Simulation summary

## H2O2 on the bare platinum (111) surface, coverage 0.94 per nm², reacted: split into 2 × OH (on Pt), 1 O-O bond opened
rev-vdW-DF2 results
remark: the same calculation in r2SCAN+rVV10 missed its lab check; other products may be lower
adsorption energy of the reacted state relative to the gas-phase molecule (negative if exothermic): -2.44 eV

## H2O2 on clean In0.5Ga0.5As(110), coverage 0.69 per nm², reacted: split into OH (on As) and OH (on Ga), 1 O-O bond opened
rev-vdW-DF2//r2SCAN+rVV10 results
remark: the same calculation in r2SCAN+rVV10 missed its lab check; the alloy is an ordered stand-in; other products may be lower
adsorption energy of the reacted state relative to the gas-phase molecule (negative if exothermic): -3.48 eV

## N/GaAs(110) (atomic adsorption, surface precovered with one OH per top Ga and one H per top As), coverage 0.74 per nm², reacted: NH (with H from the surface, on As and Ga)
RPBE-D3//r2SCAN+rVV10 results
remark: not checked against measurements; the surface is metastable, as it has a lower form; other products may be lower
adsorption energy of the reacted state relative to the gas-phase molecule (negative if exothermic): -3.90 eV

## TaCl5 on the bare titanium (0001) surface, coverage 0.84 per nm², reacted: split into TaCl3 (on Ti) and 2 × Cl (on Ti), 2 Ta-Cl bonds opened
rev-vdW-DF2 results
remark: the same calculation in r2SCAN+rVV10 missed its lab check; the program warned about an electronic state; other products may be lower
adsorption energy of the reacted state relative to the gas-phase molecule (negative if exothermic): -7.35 eV

## ZrCp(NMe2)3 adsorbed on Ge(100)-(2×1), with one OH and one H on each dimer, and every OH on the same side of the row, coverage 0.78 per nm², reacted: ZrC11H25N3O (with H2O from the surface, on Ge)
ωB97M-V//r2SCAN+rVV10 results
remark: not checked against measurements; other products may be lower
adsorption energy of the reacted state relative to the gas-phase molecule (negative if exothermic): -2.25 eV

## InMe3 adsorbed on GaN(0001), with H on three in four of the top Ga atoms, coverage 0.95 per nm², reacted: split into InCH3 (on Ga), CH3 (on Ga) and CH4 (with H from the surface, unbound), 2 In-C bonds opened
RPBE-D3//r2SCAN+rVV10 results
remark: not checked against measurements; the slab has an unscreened polarization field; other products may be lower
adsorption energy of the reacted state relative to the gas-phase molecule (negative if exothermic): -2.72 eV

## SiH2Cl2 adsorbed on bare WC(0001), ending in W, coverage 1.14 per nm², reacted: split into SiH2 (on W) and 2 × Cl (on W), 2 Si-Cl bonds opened
vdW-DF2 results
remark: the same calculation in r2SCAN+rVV10 missed its lab check; other products may be lower
adsorption energy of the reacted state relative to the gas-phase molecule (negative if exothermic): -2.99 eV

## trimethylgallium (TMG) on pristine RuO2(110), coverage 0.85 per nm², reacted: split into GaC2H6 (on O and Ru) and CH3 (on O), 1 Ga-C bond opened
r2SCAN+rVV10 results
remark: this method missed its lab check; the slab's magnetism is unchecked; the slab's magnetism is probably much exaggerated; other products may be lower
adsorption energy of the reacted state relative to the gas-phase molecule (negative if exothermic): -3.13 eV

## WF6/β-Si3N4(10-10) (clean surface), coverage 0.76 per nm², reacted: split into WF4 (on N) and 2 × F (on Si), 2 W-F bonds opened
HSE06-D3//r2SCAN+rVV10 results
remark: not checked against measurements; other products may be lower
adsorption energy of the reacted state relative to the gas-phase molecule (negative if exothermic): -7.26 eV

## clean Si-Co-Si trilayer-terminated CoSi2(111) with adsorbed RuO4, coverage 0.91 per nm², reacted: split into RuO3 (on Co and Si) and O (on Co and Si), 1 Ru-O bond opened
rev-vdW-DF2 results
remark: not checked against measurements; other products may be lower
adsorption energy of the reacted state relative to the gas-phase molecule (negative if exothermic): -7.21 eV

## SiH3(NMe2) adsorbed on bare monoclinic ZrO2(001), coverage 0.93 per nm², reacted: split into SiC2H8N (on O and Zr) and H (on Zr), 1 Si-H bond opened
ωB97M-V//r2SCAN+rVV10 results
remark: not checked against measurements; the surface is metastable, as it has a lower form; other products may be lower
adsorption energy of the reacted state relative to the gas-phase molecule (negative if exothermic): -2.96 eV

## InMe3 adsorbed on bare anatase TiO2(001), coverage 0.78 per nm², reacted: split into InCH3 (on O) and 2 × CH3 (on Ti), 2 In-C bonds opened
rev-vdW-DF2//r2SCAN+rVV10 results
remark: not checked against measurements; the real surface's reconstruction is left out; the surface is metastable, as it has a lower form; other products may be lower
adsorption energy of the reacted state relative to the gas-phase molecule (negative if exothermic): -2.05 eV

## HBr adsorbed on bare tetragonal SrTiO3(001) with TiO2 termination, coverage 0.83 per nm², reacted: split into Br (on Ti) and H (on O), 1 Br-H bond opened
r2SCAN+rVV10 results
remark: not checked against measurements; the real surface's reconstruction is left out; other products may be lower
adsorption energy of the reacted state relative to the gas-phase molecule (negative if exothermic): -1.97 eV

## SiH2I2 on the bare tantalum (110) surface, coverage 0.81 per nm², reacted: split into SiH (on Ta), H (on Ta) and 2 × I (on Ta), 1 Si-H and 2 I-Si bonds opened
rev-vdW-DF2 results
remark: the same calculation in r2SCAN+rVV10 missed its lab check
adsorption energy of the reacted state relative to the gas-phase molecule (negative if exothermic): -6.64 eV